DFT results

TlSeS(1 0 -1) (C2, No. 5) / r2SCAN+rVV10 / surface energy 0.31 J/m2
Zn4MgSe5 (P3m1, No. 156) / HSE06 / calculated least direct gap 2.57 eV
Ti5N4 (C2/m, No. 12) / r2SCAN / formation energy -1.80 eV/atom
AlNiTh (P-62m, No. 189) / r2SCAN / width of the hyperbolic range of photon energy 0.00 eV / chroma C* 4 / lightness L* 79.9 / redness a* 4 / yellowness b* 0.0 / least plasma energy over polarisations 2.21 eV
Hf4NaN5 (Immm, No. 71) / fully quasi-harmonic phonons in HSE06 (with r2SCAN's k-mesh correction) / mean linear thermal expansion at 300 K in the full quasi-harmonic approximation by HSE06 7.5 10⁻⁶/K
Ti3ZrBa4O12 (I4mm, No. 107) / G0W0 with spin-orbit coupling / calculated band gap 3.79 eV
GaCdPS (Pca2_1, No. 29) / r2SCAN / electronic permittivity by r2SCAN 7.13
HfO2 (Pca2_1, No. 29) / r2SCAN with the gap of HSE06, with independent particles / film's extinction coefficient k at 193 nm 0.05 / film's refractive index n at 193 nm 2.74
post-perovskite Fe2O3 / HSE06, on the structure from r2SCAN+U, of the electrons alone, at long wavelengths / birefringence 0.277 / refractive index 2.665; vs measured: Fe2O3 (hematite, R-3c): size of the birefringence 0.28 (at 589 nm, uniaxial negative), refractive index 3.042 (at 589 nm)
ErLiO2(1 2 1) (P2_1/c, No. 14) / r2SCAN / surface energy 1.04 J/m2
rutile GeO2 (P42/mnm), start: r²SCAN, carriers: holes / G₀W₀@r2SCAN, with spin-orbit coupling where it matters, averaged at 300 K, over all directions / mean hole mass by G0W0 1.42 mₑ
TlHf2C MAX phase(10-10) / r2SCAN / work function 3.81 eV
Pd2SrGe2 (I4/mmm, No. 139) / r2SCAN / density 7.44 g/cm³ / energy above competing phases -30 meV/atom / cohesive energy 4.28 eV/atom / states at Fermi level 0.53 per eV per atom
Sr2Nb2O7 (Cmc21), carriers: electrons / HSE06 / electron mass in HSE06 without spin-orbit coupling, in the lightest direction 0.58 mₑ / electron mass in HSE06 without spin-orbit coupling, in the heaviest direction 3.66 mₑ / assured density-of-states mass of the electrons in HSE06 without spin-orbit coupling 1.32 mₑ / complexity factor of the electrons in HSE06 without spin-orbit coupling 1.1 / assured complexity factor of the electrons in HSE06 without spin-orbit coupling 1.1 / least vertical distance from the electrons' band to the next, near its edge, in HSE06 without spin-orbit coupling 0.11 eV
Pd5Ba7 (C2/m, No. 12) / linear response in PBEsol / electron-phonon coupling λ 0.28
Ga2AlAs3 (I-4m2) / r2SCAN+rVV10 / lattice thermal conductivity in its best direction at 300 K by the Boltzmann equation in r2SCAN 39.72 W/(m K)
AlAu3Pd4 (I4/mmm, No. 139) / G₀W₀@r2SCAN / lifetime of electrons at 2 eV by G0W0 12.5 fs / inelastic mean free path of electrons at 2 eV by G0W0 13.2 nm / inelastic mean free path of electrons at 5 eV by G0W0 2.8 nm / lifetime of holes at 2 eV by G0W0 5.7 fs / inelastic mean free path of holes at 2 eV by G0W0 1.13 nm
In2CuLiTe4 (I-4, No. 82) / r2SCAN / bulk modulus 36 GPa
U2V2O11 (P21/c) / r2SCAN / formation energy -2.89 eV/atom
Al2Y5Te2 (Cmce, No. 64) / r2SCAN / shear modulus 34 GPa / Young's modulus 87 GPa
PdSr8N4 (R-3m, No. 166) / linear response in r2SCAN / electron-phonon coupling λ 0.14
WZr3N6 (Cmc2_1, No. 36) / Boltzmann equation in r2SCAN / share of the lattice thermal conductivity that is tunnelling between modes at 300 K by the Boltzmann equation in r2SCAN 6.00 % / ratio of the best direction's lattice thermal conductivity to the worst's at 300 K by the Boltzmann equation in r2SCAN 1.67 / lattice thermal conductivity in its worst direction at 300 K by the Boltzmann equation in r2SCAN 4.63 W/(m K) / mean width of the phonons, as a share of their frequency, at 300 K by the Boltzmann equation in r2SCAN 1.70 % / mean lattice thermal conductivity in r2SCAN at 300 K 6.48 W/(m K)
wurtzite-stannite CdCu2GeS4 (Pmn2_1, No. 31), temperature: 300, carriers: holes, doping: 19 / r2SCAN / longitudinal modulus, as AMSET was given it 112 GPa
CaGeTe2 (R-3m, No. 166) / r2SCAN / bulk modulus 45 GPa
Mn3K6Br14 (P3, No. 143) / r2SCAN+rVV10 / volume 33.0 Å³/atom
Al3Ru(1 0 0) (P4_2/mnm, No. 136) / r2SCAN / surface energy 1.83 J/m2
CuSrTeF (P4/nmm, No. 129) / BSE on r2SCAN / linear dichroism of the F K edge 1.03 Mb / depth of the F K edge's first peak under the conduction band by the Bethe-Salpeter equation -0.2 eV
AgZn3GaS5 (P1) / r2SCAN / net magnetic moment 0.00 μB/atom
AlMoZr (Cmcm, No. 63) / r2SCAN / volume 17.9 Å³/atom
Sc4BSe3 (Cmmm, No. 65) / r2SCAN / formation energy -1.56 eV/atom
BiAg2O3 (Pnn2, No. 34) / r2SCAN / density 8.59 g/cm³ / energy above competing phases -3 meV/atom / cohesive energy 3.38 eV/atom
Sn4Pd2Ni (R-3m, No. 166) / isotropic Eliashberg theory in r2SCAN / superconducting temperature by isotropic Eliashberg theory in r2SCAN 0.0 K